First-principles data

* a-InGaZnO4 functionalized with OH at 6.9 groups/nm², surface Ga atom (bonded to 4 O; 4.6 Å below the adsorbate-free surface's top heavy atom) beside the adsorbed product of the step O-H* + O-Mg(C5H5)* → (O)2Mg* + CpH (earlier: MgCp2 binds at O-H and loses Cp as CpH), surface coverage 0.86 nm⁻²: PBEsol ΔSCF on r2SCAN+rVV10 geometries (remark: its lab check passed, but had no case like this; one small patch, and a learned potential made the glass; the surface is metastable, as it has a lower form; the product may have lower forms) Ga 2p3/2 binding energy shift relative to the substrate peak 0.09 eV
* wurtzite GaN (P63mc), As on Ga's site, in its lowest form at each charge: HSE06 (remark: not checked against measurements) (0/+2) charge transition level above the VBM 2.73 eV, pressure derivative of the (+2/0) level position above the valence-band maximum 17 meV/GPa, pressure derivative of the (+2/0) level depth below the conduction-band minimum 21 meV/GPa
* the gas-phase dissociation ZnMe2(NMe3) → ZnMe2 + NMe3: r2SCAN-D4//ωB97X-D3(BJ) (remark: not checked against measurements) bond cleavage energy at 0 K 0.41 eV
* rock-salt TiC (Fm-3m): PBEsol (remark: not checked against measurements) areal ballistic conductance for transport normal to the (001) plane 0.306 ×10¹⁵ S/m², areal ballistic conductance for transport normal to the (110) plane 0.321 ×10¹⁵ S/m², areal ballistic conductance for transport normal to the (111) plane 0.329 ×10¹⁵ S/m², orientation-averaged ballistic conductance per unit area 0.321 ×10¹⁵ S/m²
* HfF4(100) with a single HfF4 unit added, added Hf atom (originally bonded to 6 F) carrying 3 Cl (the surface has 3 F fewer), periodic surface cell, 1.52 nm² in area: r2SCAN+rVV10 atomic charge of Hf from Bader analysis 2.66 e, Σq_Bader over the ligands -1.80 e, distance the Hf atom is displaced outwards 0.19 Å, shortest bond length between the Hf atom and the surface 2.05 Å, CN of Hf to the surface (remaining bonds, excluding ligands) 3
* reaction of adsorbed SiBr with adsorbed H to give adsorbed HBr and adsorbed Si on the Si-terminated (110) surface of Mo3Si: optB88-vdW//rev-vdW-DF2 (remark: not checked against measurements) ΔE_rxn (species adsorbed separately) 0.74 eV
* substrate-free ZrO2 film with a thickness of 2 cation layers, cut parallel to the (111) plane of the polar Pca21 crystal, polarization along c, H2O adsorbed on both sides, 4 per side per 46 Å² surface cell: r2SCAN+rVV10 (remark: not checked against measurements) cation layer 1–2 spacing (numbering from the +P face) 3.002 Å
* NH3 on AlN(0001) with the top Al atoms 75% OH- and 25% H2O-covered, not dissociated, surface concentration 1.00E14 cm-2: ωB97M-V//r2SCAN+rVV10 (remark: not checked against measurements; the slab has an unscreened polarization field; the surface is metastable, as it has a lower form; at best metastable, as a reacted form is lower in r2SCAN+rVV10) ΔE_ads (negative means binding) -0.40 eV
* solid C14H36GeN8 (SMILES CN(C)C(=[N][Ge]([N]=C(N(C)C)N(C)C)([N](C)C)[N](C)C)N(C)C), molecular crystal, space group P21/c, 4 formula units per primitive cell: r2SCAN-D4//rev-vdW-DF2 (remark: the same calculation in rev-vdW-DF2 missed its lab check on differences between like compounds) static-lattice sublimation energy 124.2 kJ/mol, sublimation enthalpy at 298 K from the static energy with a −2RT correction 119.2 kJ/mol, ΔE_disp (D4 part of the static sublimation energy) 79.7 kJ/mol
* Cu2O(100) with 5.6 bridging OH per nm² (a model of copper's native oxide), bis(ethylcyclopentadienyl)ruthenium adsorbed on a full inhibitor layer of aniline (bound by aniline + OH* → C6H6N* + H2O; 4.2 per nm²), 1.43 nm² cell, gas at 10 Pa: transition-state theory on r2SCAN+rVV10 (remark: not checked against measurements; with estimated vibrations) log10 of the fractional coverage of physisorbed or chemisorbed intact molecules in equilibrium with the gas at 250 °C, not counting reactions -8.4
* reaction Ni(PF3)4(g) + 3/2 AlH(CH3)2(g) → NiAl(s) + 1/2 Al(CH3)3(g) + 4 PF3(g) + 3/2 CH4(g): r2SCAN+rVV10//rev-vdW-DF2 (remark: this method missed its lab check, putting depositions too far uphill) electronic reaction energy ΔE_r -0.54 eV, Gibbs free energy change at 200 °C for gaseous reactants and products each at 1 bar -2.87 eV, Gibbs free energy change at 300 °C for gaseous reactants and products each at 1 bar -3.34 eV, Gibbs free energy change at 400 °C for gaseous reactants and products each at 1 bar -3.79 eV
* gaseous RhCp(CO)(OH2), name: aqua(carbonyl)(cyclopentadienyl)rhodium: ωB97M-V//ωB97X-D3(BJ) cation relaxation energy (E_relaxed − E_neutral geometry) -0.38 eV, energy change of the anion on relaxation from the neutral geometry (anion consists of weakly bound fragments) -1.03 eV
* O vacancy with added NH near the a-Al2O3/a-InGaZnO4 interface, at a depth of 5.1 Å in amorphous Al2O3 from interface 1: HSE06 (remark: one site in one model; not checked against measurements) BE relative to a free NH radical (positive = bound), charge state 0 initial and final 6.82 eV
* O_i defect in a TiN(001)/a-Al2O3/TiN(001) capacitor stack with an added O areal density of 5.2 nm⁻², N = 8.6×10¹³ cm⁻², 1.7 Å from the electrode's outermost plane at interface 1: PBEsol (remark: one site in one model; the defect moves or rebonds away from this site; includes another atom's leaving its site; includes a wider rearrangement of the stack; not checked against measurements) E_f at the electrode's E_F (O2 molecule reference) -1.60 eV
* self-trapped holes (a peroxide at charge +2) in amorphous In-Ga-Zn oxide (In:Ga:Zn = 1:2:1), on atoms within a few Å of an O site at the top of the valence band, originally bonded to Zn at 1.89 Å, Zn at 1.92 Å, Zn at 1.94 Å: r2SCAN (remark: a learned potential made the glass; not checked against measurements, and a related check on crystals missed; a single hole may be bound too weakly; one site in one model; includes a lasting rearrangement of the glass; the holes would rather be in the valence band) (+1/+2) charge transition level below the CBM 1.80 eV, (+1/+2) charge transition level above the VBM -0.13 eV
* TiN(001)/amorphous HfO2/TiN(001) with an excess of 5.2 O atoms nm⁻², Hf atom (bonded to 6 O at 2.05 to 2.19 Å; 3.0 Å from the defect's centre; 2.9 Å into the amorphous HfO2 from the electrode's outer plane) at an N vacancy (in the electrode's outer plane) in a stack: PBEsol ΔSCF on r2SCAN geometries (remark: atoms' shifts narrowly missed their lab check; one small model of the interface; the stack has a lower, rebuilt form; atoms move off their sites; the shift's zero is unsure by a few tenths of an eV; the frozen core made Hf's shifts 21% too large in test molecules) shift in the hafnium 4f core-electron binding energy from its mean between 3 and 5.5 Å from the metal in defect-free amorphous HfO2 0.21 eV, Hf 4f ΔBE, initial-state part (ref. mean line 3–5.5 Å from the metal in defect-free a-HfO2) 0.43 eV, final-state binding-energy shift ΔE_final of Hf 4f w.r.t. the site average in pristine a-HfO2 at a distance of 3 to 5.5 Å from the metal -0.22 eV
* lone Mg ad-atom on Ni(111): r2SCAN+rVV10 (remark: this method missed its lab check on metal adatoms) atomic adsorption energy with respect to the isolated atom (negative means binding) -2.439 eV
* dissociative attachment process e + WCl2(NH2) → Cl⁻ + WCl(NH2) in the gas phase: B2GP-PLYP-D3(BJ)//ωB97X-D3(BJ) (remark: not checked against measurements; a ground state's spin is unsure) thermochemical threshold E_th(0 K) 1.16 eV
* clean TiO2 anatase (101), ordered monolayer of the carboxylic acid C13H26O2 (R-COOH → RCOO* + H*, R = dodecyl, H* on a surface anion), 5.17 × 10¹⁴ molecules/cm², 2 per cell: optB88-vdW on rev-vdW-DF2 geometries (remark: not checked against measurements) ΔE_rxn per molecule (vs uncoated surface + gas, negative if favourable) -2.65 eV
* CoSi (cobalt monosilicide) (P2_13), free-standing [110] nanowire (d = 1 nm), 46 atoms per unit cell, composition Co23Si23: r2SCAN (remark: this method missed its lab check on elements' work functions; magnetic here, unlike the bulk, perhaps spuriously) work function 4.57 eV
* polar orthorhombic ZrO2 (space group 29) with a cation-site Ce fraction of 6.25%, +3% biaxially strained (111) film, disorder represented by a single Zr30Ce2O64 SQS, concerted polarization flip along the tetragonal pathway: PBEsol (remark: not checked against measurements; the tetragonal structure is distorted) ΔE between final and initial polarization states, E_final − E_initial, with dopants kept on their original sites -5.6 meV per formula unit, P_s = ΔP/2 along the c axis 39.8 μC/cm2
* W(110) + 0.9 F nm⁻² (terrace), etch step *WO + *F → WOF(g) (the W is an adatom, and takes F from the terrace), periodic surface cell, 1.13 nm² in area: r2SCAN+rVV10 (remark: the open-shell product is less sure) zero-point energy correction to the reaction energy, products separated -0.05 eV
* reaction of HF with TaO(OH)2–OTaO(OH)2 (model compound for Ta2O5) that cleaves the Ta–O linkage in aqueous solution, 3 additional explicit water molecules, 1 M etchant, pathway in which the metal first binds the incoming group: ωB97M-V/SMD//B3LYP-D4 (remark: this method missed its lab check; includes the metal's uptake of water; the metal may hold too few waters; forms with a further bridge, which can be much lower, were left out) reactant complex (RC) electronic energy relative to infinitely separated reactants -102.8 kJ/mol, ΔE_elec of TS1 (Ta-F formation) vs. separated reactants -93.5 kJ/mol, E_el(INT1, bond intact, new non-water group on the metal) − E_el(separated reactants) -196.7 kJ/mol, electronic energy ΔE of the second TS (transfer of 2 H) measured from the separated reactants -121.7 kJ/mol, IM2 electronic energy vs. isolated reactants (non-water ligand added to metal, target bond unbroken) -176.9 kJ/mol, ΔE_el of the Ta–O bond-breaking transition state TS3 vs. separated reactants -106.4 kJ/mol
* HNMe2 adsorbed on amorphous HfO2 with 6.7 F per nm², not dissociated, surface concentration 0.84E14 cm-2: HSE06-D3//r2SCAN+rVV10 (remark: not checked against measurements; one small patch, and a learned potential made the glass; the surface is metastable, as it has a lower form; a bond of the surface opens) ΔE_ads (negative means binding) -1.75 eV